First-principles data

Within r²SCAN+rVV10, initially bare monoclinic HfO2(-111), after adsorbing 0.8 HF per nm² (1.31 nm² cell) (remark: a rebuilt layer, which a real surface needn't reach; from a provisional projection) is found to have a mean H-O ICOHP for added H bonded to 1 O of -9.44 eV and an average covalent bond order ICOBI between H and O for newly added H bonded to 1 O of 0.80.
Within DFT-PBEsol, decohesion at a (0001) layer of ruthenium atoms substituting for cobalt in hexagonal cobalt metal (Co) [P63/mmc] (4.78 Ru atoms/nm² (1 per 4 primitive surface cells), charge-neutral supercell, cleaved between atomic layers 1.98 Å apart) (remark: not checked against measurements) is found to have a change in the work of rigid separation from the pure host value, per ruthenium atom of -0.04 eV, a maximum traction under rigid separation of 36.0 GPa and a relative change in peak traction with respect to the pure crystal of -0.8 %.
a free pair of neutral rhodium and indium atoms (lowest electronic state found, relative to the separated-atom limit) was studied in scalar-relativistic CCSD(T) (remark: not checked against measurements), where its V(r = 0.9 Å) equals 376.2 eV, its V(r = 1 Å) equals 243.0 eV, its V(r = 1.1 Å) equals 158.4 eV, its V(r = 1.2 Å) equals 103.3 eV, its V(r = 1.3 Å) equals 66.93 eV and its V(r = 1.4 Å) equals 42.71 eV.
the formation of the CO⁺/Mo(CO)3(OH2)⁻ ion pair in electron collisions with free Mo(CO)4(OH2) molecules was studied in B2GP-PLYP-D3(BJ)//ωB97X-D3(BJ) (remark: not checked against measurements), where its thermochemical threshold Eth(0 K) equals 14.66 eV.
the Si-H cleavage reaction between the OH⁻ anion and SiGe in aqueous media (cluster model: Si(GeH3)(SiH3)2-H) (3 added explicit waters, c(etchant) = 1 mol/L, along the associative path) was studied in ωB97M-V/SMD//B3LYP-D4 (remark: this method missed its lab check), where its gas-phase electronic energy term in the Gibbs free energy barrier ΔG‡ at 25 °C equals -50.0 kJ mol⁻¹, its ΔΔG‡_solv (continuum model, 25 °C) equals 67.0 kJ mol⁻¹, its zero-point energy contribution to the Gibbs free energy of activation at 25 °C equals 4.2 kJ mol⁻¹, its thermal enthalpy contribution to ΔG‡ at 25 °C equals -2.1 kJ mol⁻¹ and its entropy correction (-TΔS) to the Gibbs activation energy at 25 °C equals 58.5 kJ mol⁻¹.
fragmentation of a free AgBr molecule into the Ag⁻ anion and atomic bromine upon electron capture was studied in CCSD(T)//ωB97X-D3(BJ) (remark: not checked against measurements; includes a large, rough spin-orbit shift), where its thermochemical threshold Eth(0 K) equals 1.47 eV.
Within LAK + Boltzmann transport with a constant relaxation time, BaAlGe [P-6m2] (r2SCAN structure) (remark: the same calculation in r2SCAN missed its lab check on Hall coefficients for a constant mean free path; the lattice has imaginary phonons at 295 K in one or more functionals; so anisotropic that a polycrystal's value can lie far from the mean) is found to have an ordinary low-field Hall coefficient RH for B ∥ a at 295 K (negative for electrons) of 5.37 ×10⁻¹⁰ m³/C, an ordinary Hall coefficient R0 in the low-field limit (T = 295 K, H ∥ c, negative for electrons) of -2.63 ×10⁻¹⁰ m³/C and a directionally averaged low-field Hall coefficient R0 at T = 295 K of 2.70 ×10⁻¹⁰ m³/C.
Within HISS, the C interstitial near the SiO2/4H-SiC(11-20) interface (0.9 Å into the 4H-SiC from interface 1, bonded to 1 C + 2 Si at charge +2, bonded to 1 C + 3 Si at charge -2, Fermi level at the VBM of 4H-SiC, against graphite) (remark: one site in one model; not converged with the cell's size; not checked against measurements) is found to have a formation energy (q = -2) of 11.04 eV.
An O atom (bonded to 2 In and 2 Zn at 1.92 to 2.20 Å) in amorphous InGaZnO_x (In/Ga/Zn molar ratio 2/1/2) (pristine structure from quench run 1) was studied in DFT-r2SCAN (remark: such values missed their lab check; a learned potential made the glass), where its ¹⁷O NMR quadrupolar coupling parameter C_Q equals 3.50 MHz and its ηQ equals 0.15.
Within TASK on r²SCAN geometries, F-43m GaAs containing 6.9×10²⁰ cm⁻³ of Cd_Ga defects (3.12% of Ga sites) (without spin-orbit coupling, periodic arrangement of neutral dopant atoms, undoped bulk r2SCAN cell dimensions) (remark: not checked against measurements) is found to have a v_doped/v_undoped (band velocity at the Fermi surface, supercell folding corrected) of 0.97, a fraction of spectral weight remaining in the unfolded band at the Fermi surface (FS) of 86 %, a Cd contribution to the band at the Fermi level of 4.0 % and a projection of the pristine host band onto the atom the dopant replaces, at the Fermi surface of 0.8 %.
Within one-shot HSE06 on r²SCAN+rVV10 orbitals and geometries, a freestanding (010)-oriented ZrO2 thin film 6 cation layers thick, cut from the ferroelectric orthorhombic Pca2_1 phase (c-axis polarization, 2 NH3 added to each side of the slab, in-plane cell area 27 Å²) (remark: not checked against measurements; sensitive to the arrangement of H; the k-mesh can miss a band edge) is found to have an average ionization potential of the two surfaces of 5.58 eV, an Eea averaged over the two sides of 0.43 eV and a calculated energy gap (counting any surface states) of 5.14 eV.
Within r²SCAN + T-matrix and Boltzmann transport, Y on B's site in cubic BAs [F-43m] (neutral, Y relaxed off the site, like an interstitial beside a vacancy) (remark: this method missed its lab check) is found to have a κph (T = 300 K, n_def = 1 × 10¹⁷ cm⁻³) of 1400 W m-1 K-1, a phonon thermal conductivity at 300 K and a defect density of 1 × 10¹⁸ cm⁻³ of 1060 W m-1 K-1, a phonon thermal conductivity at 300 K and a defect density of 1 × 10¹⁹ cm⁻³ of 371 W m-1 K-1 and a lattice thermal conductivity at 300 K for a defect concentration of 1 × 10²⁰ cm⁻³ of 93.6 W m-1 K-1.